With HSE06, we obtain for LiSrBi (P4/nmm) a mean atomic volume of 29 Å³ per atom.
Calculations on Sr2HfZrO6 (I4/m) with r2SCAN yield a mean atomic volume of 14 Å³ per atom.